r²SCAN+rVV10 shifted to the HSE06 gap run on CsInTe2 (cesium indium telluride) (C2/c, No. 15) finished: calculated absorption edge offset above Eg = 0.09 eV, E_onset (direct absorption, α = 10/μm) = 2.80 eV, α at 589 nm (direct transitions only) = 0.00 per μm, photovoltaic efficiency limit of a 0.5 μm film from direct optical transitions = 13.7 %